DFT results

Within PBEsol on HSE06 geometries, an Ag interstitial defect (Ag_i) in monoclinic HfO2 in #14 (charge 0, spin 1/2, about C1 symmetry, nucleus: O with 3 Hf at 2.15 to 2.16 Å and 1 Ag at 2.18 Å, 2.18 Å from the atom with the most spin) (remark: this charge is never the stable one; the sign means little, as η is near 1) is found to have a quadrupolar coupling constant χ of oxygen-17 of 1.69 MHz.
Within PBEsol on HSE06 geometries, a N self-interstitial next to a N self-interstitial (N_i–N_i) in wurtzite AlN (charge -1, spin 1/2, about C1 symmetry, nucleus: N with 4 Al at 1.84 to 2.00 Å, 2.32 Å from the atom with the most spin) is found to have an a_iso(¹⁴N) of 24.3 MHz, a ¹⁴N anisotropic hyperfine constant b (A∥ = a + 2b) of 5.29 MHz, a ¹⁴N nuclear quadrupole coupling constant of 0.52 MHz and an integrated spin magnetization in the atom's Voronoi volume of 0.107 electrons.
Within ωB97M-V//ωB97X-D3(BJ), the gas-phase abstraction Ru(cod)(CO)3 + O → Ru(cyclo[CH2CH2CHCHCH2CHCHCH])(CO)3 + OH (cod: 1,5-cyclooctadiene) (remark: this method missed its lab check on activation energies; the saddle lies below the separated products) is found to have a transition-state enthalpy relative to the separated reactants at 298 K for the triplet pathway of -84.3 kJ/mol.
An In atom (with a share of the trapped electrons; neighbours O at 2.17, 2.19, 2.24 and 2.30 Å; nearest metal In at 2.86 Å; 5.88 Å from the defect) at interstitial H (charge -1; as a hydroxyl; nearest metals In at 2.6 Å, In at 2.6 Å, In at 2.8 Å, In at 2.9 Å and In at 3.3 Å) in amorphous indium-gallium oxide (2:1 In:Ga) was studied in DFT-r2SCAN (remark: such values missed their lab check, which had only other elements; a learned potential made the glass; metals trap two of the electrons, and in HSE06 such forms are almost never as stable as charge +1; the sign means little, as η is near 1), where its indium-115 quadrupolar coupling C_Q equals -227 MHz and its EFG tensor asymmetry equals 0.92.
Within transition-state theory with Eckart tunneling on ωB97M-V//ωB97X-D3(BJ), the reaction of Ni(dmap)2 with CH3 in the gas phase to form Ni(CH3N(CH3)CH2CH(CH2)O)(dmap) + CH4 (dmap: 1-dimethylamino-2-propoxide) (remark: not checked against measurements) is found to have a log10 of the ratio of reaction rate to collision rate at 100 °C in the high-pressure limit of -10.4, a log10 of the ratio of reaction rate to collision rate at 200 °C in the high-pressure limit of -9.3, a log10 of the ratio of reaction rate to collision rate at 300 °C in the high-pressure limit of -8.5 and a log10 of the ratio of reaction rate to collision rate at 400 °C in the high-pressure limit of -7.8.
Within r²SCAN on HSE06 geometries, a B dopant on a Si site next to a Na interstitial defect (B_Si–Na_i) in α-quartz SiO2 (charge -1, spin 1/2, about C1 symmetry, nucleus: O with 2 Si at 1.60 to 1.66 Å, 1.66 Å from the atom with the most spin) (remark: this charge is never the stable one) is found to have a quadrupolar coupling constant χ of oxygen-17 of -5.50 MHz and an integrated spin magnetization in the atom's Voronoi volume of 0.025 electrons.
the reaction Al(dmap)I* → AlI* + dmap* on Al/Cu-terminated η2-CuAl(001) (axes b < c < a) (dmap: 1-dimethylamino-2-propoxide) was studied in optB88-vdW//rev-vdW-DF2 (remark: the same calculation in rev-vdW-DF2 missed its lab check; DFT didn't follow the whole path), where its activation barrier relative to the adsorbed reactant equals 1.03 eV.
the bimolecular gas-phase abstraction step GeH3 + ScCl3 → GeH3Cl + ScCl2 was studied in PBE0-D3(BJ)//ωB97X-D3(BJ) (remark: the same calculation in ωB97M-V missed its lab check on transition metals' reaction enthalpies), where its heat of reaction ΔH at 298 K equals 93.1 kJ/mol.
Within r²SCAN+rVV10//rev-vdW-DF2, the reaction CH3CH2I* → CH3CHI* + H* on Ru(0001) precovered with 1.3 dmbd per nm² (1.59 nm² cell, dmbd: 2,3-dimethylbutadiene) (remark: the same calculation in rev-vdW-DF2 missed its lab check on clean surfaces' barriers; only an estimate, as no saddle converged; further bonds break past the saddle; the top lies below the separated reactants or products) is found to have an activation barrier relative to the adsorbed reactant of 0.61 eV and a reverse reaction barrier with respect to separately adsorbed products of -0.89 eV.
An O atom (bonded to 2 In and 1 Ga; 3.73 Å from the defect) at interstitial H (charge +1; as a hydroxyl; nearest metals Ga at 2.4 Å, Ga at 2.5 Å, Ga at 2.5 Å, Ga at 2.6 Å and In at 3.2 Å) in amorphous indium-gallium oxide (1:1 In:Ga) was studied in DFT-r2SCAN (remark: such values missed their lab check; a learned potential made the glass), where its ¹⁷O quadrupole coupling constant (C_Q) equals 5.49 MHz and its EFG tensor asymmetry equals 0.76.
A Ti dopant on a Mg site (Ti_Mg) in CdMg3Te4 in #215 (an ordered alloy) was studied in DFT-HSE06 (remark: spin-orbit coupling matters here, and is left out; less sure for a partly filled d or f shell; the host's gap may be too narrow; this method missed its lab check), where its transition level ε(1+/0) measured from the VBM equals 1.11 eV and its transition level ε(1+/0) measured down from the CBM equals 1.65 eV.
Within PBE0-D3(BJ) on r²SCAN+rVV10 geometries, the reaction Y-O + NH3 → Y-NH2 + H-O of one molecule with one Y-O bond in Y2Si2O7 with an amorphous structure (at one 2.3 Å bond picked as typical, with the attacked Y bonded to 7 O, and the leaving O to 1 Si and 3 Y at angles of 98°, 105° and 129° to the bond) (remark: a learned potential made the glass; the attacked bond doesn't fully break) is found to have a computed Γ-point band gap of the cell at the transition state of 6.02 eV and a computed Γ–Γ gap of the periodic cell in the product configuration of 6.05 eV.